Computed values

amorphous In-Zn-O with In:Zn = 5:1, O atom (bonded to 3 In and 1 Zn at 2.07 to 2.33 Å), non-defective cell, melt-quench realization 3 | HSE06 on r2SCAN geometries (remark: such values missed their lab check; a learned potential made the glass) | electric quadrupole coupling constant C_Q of the O-17 nucleus -2.10 MHz